First-principles data

| crystal | space group | method | formation energy from the elements [eV/atom] |
|---|---|---|---|
| ScPtZn | P-62m | BEEF-vdW | -0.9 |